{"compound": "clean Si(100)-p(2×2) with buckled dimers", "system": "N atom (bonded to H and 2 Si, and to Si of the surface) of intact adsorbed SiMe3(NHSiMe3), adsorbed at a surface density of 0.85 × 10¹⁴ per cm²", "method": "r2SCAN ΔSCF on r2SCAN+rVV10 geometries", "remark": "not checked against measurements; at best metastable, as a reacted form is lower", "core-level N 1s binding-energy shift (relative to N bonded to H and 2 Si in gaseous SiMe3(NHSiMe3)) [eV]": 1.44, "initial-state part of the N 1s shift (relative to N bonded to H and 2 Si in gaseous SiMe3(NHSiMe3)) [eV]": 3.62, "final-state (screening) part of the N 1s shift (relative to N bonded to H and 2 Si in gaseous SiMe3(NHSiMe3)) [eV]": -2.18}
{"compound": "AlN", "system": "lithium incorporated on the aluminum sublattice (Li_{Al}), charge -2, atom: N with 3 Al at 1.81 to 1.82 Å and 1 Li at 2.02 Å, 2.0 Å from the defect", "method": "HSE06 ΔSCF on r2SCAN geometries", "remark": "such values missed their lab check", "core-level N 1s binding-energy shift (relative to the perfect crystal) [eV]": -2.16}
{"compound": "bare monoclinic HfO2(001)", "system": "N atom (bonded to 2 C, and to Hf of the surface) of intact adsorbed pyridine, coverage 0.95 per nm²", "method": "HSE06 ΔSCF on r2SCAN+rVV10 geometries", "remark": "not checked against measurements; the surface is metastable, as it has a lower form; a bond of the surface opens", "core-level N 1s binding-energy shift (relative to N bonded to 2 C in gaseous pyridine) [eV]": 1.26}
{"compound": "Al2O3 on Al0.25Ga0.75N(0001)", "system": "N atom (bonded to 4 Ga at 1.95 to 1.96 Å; 6.1 Å into the Al0.25Ga0.75N from the interface at the N face (000-1) of Al0.25Ga0.75N) in a stack", "method": "r2SCAN ΔSCF on HSE06 geometries", "remark": "atoms' shifts narrowly missed their lab check; one small model of the interface; the glass has partly ordered", "core-level N 1s binding-energy shift (relative to the mean line inside the Al0.25Ga0.75N) [eV]": 0.07}
{"compound": "uncovered (111) face of iridium", "system": "N atom (bonded to 2 C, and to Ir of the surface) of intact adsorbed pyridine, adsorbed at a surface density of 0.98 × 10¹⁴ per cm²", "method": "r2SCAN ΔSCF on r2SCAN+rVV10 geometries", "remark": "not checked against measurements", "core-level N 1s binding-energy shift (relative to N bonded to 2 C in gaseous pyridine, after adding the adsorbate-free surface's work function) [eV]": -1.31, "initial-state part of the N 1s shift (relative to N bonded to 2 C in gaseous pyridine, after adding the adsorbate-free surface's work function) [eV]": 2.16, "final-state (screening) part of the N 1s shift (relative to N bonded to 2 C in gaseous pyridine, after adding the adsorbate-free surface's work function) [eV]": -3.47}
{"compound": "bare α-Al2O3(0001)", "system": "N atom (in C2H6N; bonded to 2 C, and to Al of the surface) of reacted Ta(NMe2)5 (split into C8H24N4Ta (on Al and O) and C2H6N (on Al)), coverage 0.73 per nm²", "method": "HSE06 ΔSCF on r2SCAN+rVV10 geometries", "remark": "not checked against measurements; other products may be lower", "core-level N 1s binding-energy shift (relative to N bonded to 2 C and Ta in gaseous Ta(NMe2)5, the mean over its unlike such atoms) [eV]": -0.88}
{"compound": "α-cristobalite SiO2(101) surface with 4.9 single silanol groups per nm²", "system": "N atom (in C12H33N4Ti; bonded to 2 C and Ti; N-C 1.45 to 1.46 Å, N-Ti 1.98 Å) of reacted Ti(NEtMe)4 (turned into C12H33N4Ti (with H from the slab, on O)), adsorbed at a surface density of 0.61 × 10¹⁴ per cm²", "method": "r2SCAN ΔSCF on r2SCAN+rVV10 geometries", "remark": "not checked against measurements; other products may be lower", "core-level N 1s binding-energy shift (relative to N bonded to 2 C and Ti in gaseous Ti(NEtMe)4) [eV]": -0.06, "initial-state part of the N 1s shift (relative to N bonded to 2 C and Ti in gaseous Ti(NEtMe)4) [eV]": 0.54, "final-state (screening) part of the N 1s shift (relative to N bonded to 2 C and Ti in gaseous Ti(NEtMe)4) [eV]": -0.60}
{"compound": "Si3N4/Si(001) interface", "system": "N atom (bonded to 2 Si at 1.64 to 1.68 Å with an angle of 130°; 0.2 Å into the amorphous Si3N4 from the interface) in a stack", "method": "r2SCAN ΔSCF on HSE06 geometries", "remark": "atoms' shifts narrowly missed their lab check; one small model of the interface", "core-level N 1s binding-energy shift (relative to the mean line inside the amorphous Si3N4) [eV]": -2.22}
{"compound": "Al2O3/GaN(0001) interface", "system": "N atom (bonded to 4 Ga at 1.94 to 1.96 Å; 6.2 Å into the GaN from the interface at the N face (000-1) of GaN) in a stack", "method": "HSE06 ΔSCF", "remark": "atoms' shifts narrowly missed their lab check; one small model of the interface; the glass has partly ordered", "core-level N 1s binding-energy shift (relative to the mean line inside the GaN) [eV]": 0.00}
{"compound": "uncovered (0001) face of ruthenium", "system": "N atom (bonded to C and N, and to Ru of the surface) of intact adsorbed 1,2,4-triazole, adsorbed at a surface density of 0.99 × 10¹⁴ per cm²", "method": "RPBE ΔSCF on r2SCAN+rVV10 geometries", "remark": "not checked against measurements", "core-level N 1s binding-energy shift (relative to N bonded to C and N in gaseous triazole, after adding the adsorbate-free surface's work function) [eV]": -1.96}
{"compound": "model 2 of the SiO2/Si3N4 interface", "system": "N atom (bonded to 4 Si at 1.80 to 2.03 Å; 2.0 Å from the defect's centre; 5.5 Å into the amorphous Si3N4 from the interface) at a Si dangling bond (backed by three N) (charge +1; 6.4 Å into the amorphous Si3N4 from the interface) in a stack", "method": "r2SCAN ΔSCF on HSE06 geometries", "remark": "atoms' shifts narrowly missed their lab check; one small model of the interface", "core-level N 1s binding-energy shift (relative to the same atom without the defect) [eV]": 1.65}
{"compound": "uncovered (111) face of rhodium", "system": "N atom (in C2H6N; bonded to 2 C, and to 2 Rh of the surface) of reacted Sn(NMe2)4 (split into C6H18N3Sn (on Rh) and C2H6N (on Rh)), adsorbed at a surface density of 1.01 × 10¹⁴ per cm²", "method": "PBEsol ΔSCF on r2SCAN+rVV10 geometries", "remark": "not checked against measurements; other products may be lower", "core-level N 1s binding-energy shift (relative to N bonded to 2 C and Sn in gaseous Sn(NMe2)4, after adding the adsorbate-free surface's work function) [eV]": 0.41}
{"compound": "clean MgO(100)", "system": "N atom (bonded to 2 C and Ti, and to Mg of the surface; N-C 1.46 Å, N-Ti 2.05 Å, N-surface Mg 2.32 Å; one of 2 alike) of intact adsorbed Ti(NMe2)4, adsorbed at a surface density of 0.71 × 10¹⁴ per cm²", "method": "r2SCAN ΔSCF on r2SCAN+rVV10 geometries", "remark": "not checked against measurements", "core-level N 1s binding-energy shift (relative to N bonded to 2 C and Ti in gaseous Ti(NMe2)4) [eV]": -0.47, "initial-state part of the N 1s shift (relative to N bonded to 2 C and Ti in gaseous Ti(NMe2)4) [eV]": 0.31, "final-state (screening) part of the N 1s shift (relative to N bonded to 2 C and Ti in gaseous Ti(NMe2)4) [eV]": -0.78}
{"compound": "uncovered (110) face of molybdenum", "system": "N atom (in C6H18N3Ti; bonded to 2 C and Ti) of the adsorbed product of the step Ti(NMe2)4 → Ti(NMe2)3* + NMe2*, adsorbed at a surface density of 0.89 × 10¹⁴ per cm²", "method": "PBEsol ΔSCF on r2SCAN+rVV10 geometries", "remark": "not checked against measurements; the product may have lower forms; the hole is probably overscreened in this small cell", "core-level N 1s binding-energy shift (relative to N bonded to 2 C and Ti in gaseous Ti(NMe2)4, after adding the adsorbate-free surface's work function) [eV]": -0.12}
{"compound": "slab of GaN with Si3N4-covered polar faces", "system": "N atom (bonded to 4 Si at 1.72 to 1.92 Å; 3.6 Å into the amorphous Si3N4 from the interface at the N face (000-1) of GaN) in a stack", "method": "HSE06 ΔSCF", "remark": "atoms' shifts narrowly missed their lab check; one small model of the interface; includes this model's interface dipole", "core-level N 1s binding-energy shift (relative to the mean line inside the GaN) [eV]": 0.36}
{"compound": "wurtzite GaN", "space_group": "P63mc", "system": "interstitial H, charge -1, atom: N with 4 Ga at 1.91 to 1.97 Å, 2.4 Å from the defect", "method": "PBEsol ΔSCF on r2SCAN geometries", "remark": "such values missed their lab check", "core-level N 1s binding-energy shift (relative to the perfect crystal) [eV]": -0.78}